Simulation summary

We ran r2SCAN on a neutral lead vacancy (next to 4 Si) in CPb3Si2 (space group I-4m2, no. 119) (30-atom cell, μi = μi(pure element)) and found that its defect formation energy is 0.20 eV.
When neutral oxygen in an interstitial position in As2Pd (space group Pa-3, no. 205) (supercell size: 24 atoms) is calculated with r2SCAN, the density of states within about 0.4 eV of the Fermi level is 0.216 states/eV per atom.